Simulation summary

compound	space group	system	method	remark	result
antiferrodistortive strontium titanate	-	Ni-on-Ti substitution (NiTi), q = -1, S = 1/2, approximately C1 symmetry	DD-PBE0 on HSE06 geometries	some of the distortion may be the host's own	total spin population on the Ni atoms 0.89 electrons; total spin population on the O atoms 0.07 electrons; total spin population on the Sr atoms 0.00 electrons; total spin population on the Ti atoms 0.04 electrons
osmium	P63/mmc, #194	vacancy-mediated migration of Pd, substituting for Os, as a complex with a vacant Os site	r²SCAN	-	Bader charge on Pd at the saddle point -0.18 e; transition-state palladium magnetic moment 0 μB; V_rel (saddle point) -0.1 Å^3; shortest Pd–Os separation in the transition-state geometry 2.69 angstrom
splitting of the silicon–hydrogen bond of Si(SiH3)3–H (a cluster mimicking silicon) by HF dissolved in water	-	4 extra explicit H2O, [etchant] = 1 M, associative pathway	ωB97M-V/SMD//B3LYP-D4	this method missed its lab check; the change with temperature is unreliable	ΔG‡(80 °C, largest rise from reactants or any earlier minimum) 102.3 kJ mol⁻¹; log10 of the per-bond transition state theory rate in s⁻¹ at 80 °C in 1 M etchant -2.3
F/a-Al2O3 at 7.2 F atoms nm⁻²	-	Ga atom (bonded to 3 C, and to O of the surface) of intact adsorbed GaEt3, 0.90 nm⁻² coverage	r2SCAN ΔSCF on r2SCAN+rVV10 geometries	its lab check passed, but had no case like this; one small patch, and a learned potential made the glass; the surface is metastable, as it has a lower form; its calibration, in a metal, may not carry over; a bond of the surface opens	Ga 2p3/2 BE (vs. E_vac of the adsorbate-free surface, one-point calibration to experiment) 1123.86 eV
unsupported 6-cation-layer (111) slab cleaved from ferroelectric o-Hf0.5Zr0.5O2 (Pca21)	-	polar axis c, Hf and Zr in alternate planes, with 1 × (OH⁻ added on the positive face and H⁺ added on the negative face), doped with 1 La for Hf and 1 interstitial H per 45 Å² cell, dopants in the middle layers	r2SCAN+rVV10	not checked against measurements; sensitive to the arrangement of H; its sign can depend on which middle layer the dopants took	change in the vacuum level difference across the slab relative to the undoped slab (positively polarised face minus negatively polarised face) -0.22 eV
hydroxylated monoclinic ZrO2(-111), with 4.5 bridging OH per nm²	-	reaction O-H* + Zr(NEt2)4 → O-Zr(NEt2)3* + HNEt2 (first ligand exchange), 1.33 nm² cell	r2SCAN+rVV10	not checked against measurements; includes a rearrangement of the surface	initial-state adsorption energy ΔE_ads (negative if energetically favourable) -2.07 eV
clean GaAs(110)	-	etch step *AsH2 + *AsH → *As + AsH3(g) (AsH3 forming from AsH2 and a neighbouring AsH; once the site has reacted with 3 HCl), 1.35 nm² surface cell	r2SCAN+rVV10	not checked against measurements; a better way to the gas may need less; the initial surface may have a lower form	overall energy barrier (largest increase from any state to a subsequent one, including desorption) 1.91 eV
Ga-Zn-O in the amorphous phase (Ga:Zn at. ratio 1:2)	-	O atom (bonded to 1 Ga and 3 Zn; 3.95 Å from the defect) at interstitial H (charge -1; as a hydroxyl; nearest metals Ga at 2.4 Å, Zn at 2.4 Å, Zn at 2.5 Å, Zn at 2.6 Å and Zn at 2.7 Å)	HSE06 on r2SCAN geometries	such values missed their lab check; a learned potential made the glass; metals trap two of the electrons, and in HSE06 such forms are almost never as stable as charge +1	¹⁷O quadrupolar coupling constant C_Q 2.19 MHz
diamond cubic silicon	Fd-3m, #227	substitutional Sn complexed with a Ni interstitial (Sn_Si–Ni_i), charge +1, spin 1/2, about Cs symmetry, nucleus: Si with 4 Si at 2.34 to 2.47 Å and 1 Ni at 2.37 Å, 2.37 Å from the atom with the most spin, mean of 2 alike	HSE	sensitive to the k-mesh; the isotropic part lacks core polarization	²⁹Si HFC Axx (principal value of smallest magnitude) 2.04 MHz; intermediate-magnitude principal value of the ²⁹Si hyperfine tensor 9.82 MHz; ²⁹Si A-tensor eigenvalue of greatest magnitude 12.8 MHz
α-quartz silica	-	S-on-O substitution complexed with a H interstitial (S_O–H_i), spin-polarized, total moment 1 μB at charge state 0 and 0 μB at charge state -1, not the lowest-energy structure but a metastable one at charge state -1	HSE	one charge is never the lowest (negative U); such energies were too low in their lab check	vertical PL energy, conduction band electron captured by the defect at q = 0 0.29 eV; optical ionization energy (vertical) for electron detrapping from charge -1 5.37 eV; classical (Franck-Condon) emission energy for radiative hole capture at charge -1 2.45 eV; vertical absorption energy for exciting a valence band electron to the defect at charge 0 7.53 eV
atomic nitrogen adsorbed on molybdenum (110) with C6H6 preadsorbed at 1.7 per nm²	-	surface cell area 1.75 nm²	rev-vdW-DF2	this method missed its lab check on clean surfaces	formation energy with NH3(g) and H2(g) as reference states -1.03 eV
amorphous indium gallium zinc oxide with an atomic ratio of In:Ga:Zn = 1:1:2	-	O atom (bonded to 1 In and 2 Zn; 3.46 Å from the defect) at an O vacancy holding two H (charge +2; as one H on metal and a hydroxyl; the missing O was bonded to 1 In, 1 Ga and 2 Zn; nearest metals Zn at 2.0 Å, Zn at 2.0 Å, In at 2.2 Å, Ga at 2.4 Å and Zn at 3.4 Å)	HSE06 on r2SCAN geometries	such values missed their lab check; a learned potential made the glass	¹⁷O quadrupolar coupling constant C_Q 5.14 MHz